At the DFT-r2SCAN level, Co3NiPd [R3m, rhombohedral] shows a bulk modulus of 206 GPa.
At the BEEF-vdW level, a Pb(Al) center (11-fold site) in Al5MgPt [P4/mmm, tetragonal] (1/20 substitution) shows a density of states within about 0.4 eV of the Fermi level of 0.340 states/eV per atom.
At the DFT (LDA) level, the PdPtSi4(11-20) surface [R-3m, rhombohedral] (film 8.2 angstroms in thickness) shows a computed band gap of 0.00 eV.
According to DFT-r2SCAN, a Te(Bi) center in AuBiKRb [Ama2, orthorhombic] (1/8 substitution) has a lattice constant a of 6.934 Å, a lattice constant b of 7.994 Å, a lattice constant c of 10.93 Å, a mean distance from the doped site to its 2 nearest neighbours of 3.025 Å and a change in volume per atom of -0.021 %.
At the DFT (LDA) level, the CaSb2Zn2(10-11) surface [P-3m1, trigonal] (film 6.8 angstroms in thickness) (remark: doubtful: it includes the strain energy of another functional's geometry) shows a surface energy of 0.43 J/m2.
At the DFT-PBEsol level, AlGaIn2S2SeTe [Pm, monoclinic] shows a volume of 24.1 Å³/atom.
At the DFT-PBEsol level, the MoRhTaTi(1 1 0) surface [F-43m, cubic] (film 4.4 angstroms in thickness) shows a computed band gap of 0.00 eV.
According to MGGAC, Al2C3Hf8N3 [P-3m1, trigonal] has a density of states within about 0.4 eV of the Fermi level of 0.241 states/eV per atom.